Calculated properties

r²SCAN predicts that ZrNiIn (space group Pmma, #51) has an ε1 at 633 nm of 7.3 and an absorptive part ε2 of the complex permittivity for 633 nm light of 24.
r²SCAN gives Sc5Zn2Sn (space group I4/mcm) an ε1 at 633 nm of -1.9 and an absorptive part ε2 of the complex permittivity for 633 nm light of 9.6.
r²SCAN predicts that SrY3Rh8 (space group R3m, #160) has an ε1 at 633 nm of -16 and an absorptive part ε2 of the complex permittivity for 633 nm light of 20.
r²SCAN predicts that Mg3NiPt2 (space group Cmmm, #65) has an ε1 at 633 nm of -9.1 and an absorptive part ε2 of the complex permittivity for 633 nm light of 18.
r²SCAN+rVV10 predicts that La4NSe2S (space group P2/m, #10) has an ε1 at 633 nm of -0.89 and an absorptive part ε2 of the complex permittivity for 633 nm light of 2.3.
r²SCAN predicts that Sc3RhIr2Sn3 (space group P-62m, #189) has an ε1 at 633 nm of 15 and an absorptive part ε2 of the complex permittivity for 633 nm light of 16.
r²SCAN predicts that TiW3B4 (space group Pmm2, #25) has an ε1 at 633 nm of 0.12 and an absorptive part ε2 of the complex permittivity for 633 nm light of 18.
r²SCAN+rVV10 gives Ge2SbS3 (space group P2_1/m, #11) an ε1 at 633 nm of 9.9 and an absorptive part ε2 of the complex permittivity for 633 nm light of 5.4.
r²SCAN predicts that Y4P3S (space group I4/mmm, #139) has an ε1 at 633 nm of 7.9 and an absorptive part ε2 of the complex permittivity for 633 nm light of 4.8.
r²SCAN predicts that ordered Zr0.5Ti0.5Fe2 (space group F-43m, #216) has an ε1 at 633 nm of -2.4 and an absorptive part ε2 of the complex permittivity for 633 nm light of 29.
r²SCAN predicts that LaAu (space group Pnma, #62) has an ε1 at 633 nm of -7.4 and an absorptive part ε2 of the complex permittivity for 633 nm light of 14.
r²SCAN gives Ta2Ga5 (space group P4/mbm, #127) an ε1 at 633 nm of 3.0 and an absorptive part ε2 of the complex permittivity for 633 nm light of 24.